crystal, system, method, remark, result
Zr2Al2O7 glass, "reaction Al-O + HF → Al-F + H-O of one molecule with one Al-O bond, one site chosen for a low-lying TS, bond length 1.74 Å, attacked Al neighbors: 4 O, leaving O neighbors: 2 Al + 1 Zr, angles to the bond: 115°, 129°", r2SCAN on r2SCAN+rVV10 geometries, the same calculation in r2SCAN+rVV10 missed its lab check on reaction energies; a learned potential made the glass; other bonds change too; the search is unsure in glasses with a metal; the molecule splits at another bond first; the attacked bond doesn't fully break, ΔE_r with respect to the isolated gas molecule and the empty glass host (exothermic if < 0) -0.75 eV
CHNH* → HCN* + H* step on the Ni-terminated δ-Ni2Si(100) slab (axes b < a < c), -, rev-vdW-DF2, not checked against measurements, reaction energy with each species adsorbed separately 0.42 eV
Ir(111) with 1.0 O/nm² on the terrace, "etch step *IrO + *O → IrO2(g) (the Ir is an adatom, and takes O from the terrace), 1.02 nm² supercell", RPBE//r2SCAN+rVV10, not checked against measurements; a structure isn't fully relaxed, reaction energy with the product kept adsorbed in its lowest-energy geometry found 0.11 eV
C–C scission step star-C4* → CCC* + C* on the Rh (211) facet, star-C4: three bare carbon atoms around a fourth, RPBE//rev-vdW-DF2, not checked against measurements, reaction energy with each species adsorbed separately -1.18 eV
the reaction SiClOC(CH3)(CHC(CH3)(O))* → acac* + SiCl* on Si-terminated IrSi(011) (axes b < a < c), acac: acetylacetonate, RPBE//rev-vdW-DF2, not checked against measurements, reaction energy with each species adsorbed separately 0.74 eV
bare Cu(111), "reaction [CH3S]* + Ru(tmm)(CO)3 → [CH3S]Ru(tmm)(CO)2* + CO (Ru(tmm)(CO)3 = tricarbonyl(trimethylenemethane)ruthenium) at a full inhibitor layer of methanethiol (bound by MeSH → CH3S* + ½ H2; 6.1 per nm²), less one molecule per cell,, 1.48 nm² cell", r2SCAN+rVV10, not checked against measurements; the separated products may be too high, energy of the separated products relative to the separated reactants 0.69 eV
the reaction H2* → 2 H* on Hf/N-terminated HfN(100), -, optB88-vdW//rev-vdW-DF2, not checked against measurements; the program warned about an electronic state, reaction energy with each species adsorbed separately -0.73 eV
Ru(CH2CHCH2)2(ads) → Ru(CH2CHCH2)(CH2CHCH)(ads) + H(ads) on the Ru(0001) surface, -, optB88-vdW//rev-vdW-DF2, this method puts whole depositions too far uphill, reaction energy with each species adsorbed separately -0.54 eV
the reaction SiH3CH3* → CH3* + SiH3* on Mo(110), -, rev-vdW-DF2, not checked against measurements, reaction energy with each species adsorbed separately -0.55 eV
Si(001)-(2×1) with all other surface sites capped by H, "reaction Cl* + H* → HCl(g) (recombinative desorption) at the two atoms of one dimer (Si-Cl and Sn-H), 2.36 nm² supercell", rev-vdW-DF2//r2SCAN+rVV10, not checked against measurements, "net reaction energy to the desorbed, separated products 2.01 eV; E_rxn, adsorbed final state, no desorption 1.72 eV; product desorption energy 0.29 eV"
La2Si2O7 glass, "reaction La-O + H2O → La-OH + H-O of one molecule with one La-O bond, at one 2.75 Å bond chosen for a low-lying TS, where the attacked La has 8 O neighbors and the leaving O has 1 Si and 2 La, at 92° and 98° to the bond", r2SCAN+rVV10, this method missed its lab check on reaction energies; a learned potential made the glass; other bonds change too; the search is unsure in glasses with a metal; the attacked bond doesn't fully break; the product is barely a minimum, ΔE_r with respect to the isolated gas molecule and the empty glass host (exothermic if < 0) -0.82 eV
clean (100) surface of TiN, "reaction GaCl3 → GaCl2* + Cl*, surface cell area 1.16 nm²", optB88-vdW//r2SCAN+rVV10, not checked against measurements; other bonds change too, energy of the adsorbed products relative to the separated reactants -3.54 eV